First-principles data

We ran PBEsol on Ir2CoPt (R3m, No. 160) and found that its N(E) within ~0.2 eV of EF is 1.134 states/eV per atom, its mean Fermi speed is 4.161 10⁵ m/s, its spin polarization near EF is -17.54 % and its highest spin magnetic moment among all atomic sites is 1.638 Bohr magnetons.

When dizirconium silicide (P-62m, No. 189) is calculated with PBEsol, the N(E) within ~0.2 eV of EF is 0.776 states/eV per atom.